{"compound": "CaCuBi", "space_group": "F-43m", "method": "PBEsol", "density of states within about 0.4 eV of the Fermi level [states/eV per atom]": 0.098, "shear modulus (Hill average) [GPa]": 34.16, "Young's modulus (Hill average) [GPa]": 84.85, "elastic constant C11 [GPa]": 107.3, "elastic constant C12 [GPa]": 28.49, "elastic constant C44 [GPa]": 31.05}